Computed values

- NaHg₂ (space group P6/mmm): PET-OMAD-S (machine-learned potential) elastic constant C44 8.58 GPa, ν_VRH 0.335, speed of sound (longitudinal, polycrystalline) 2.178 km/s, transverse wave speed cT in a polycrystalline solid 1.085 km/s, elastic-constant Debye temperature TD 127.0 K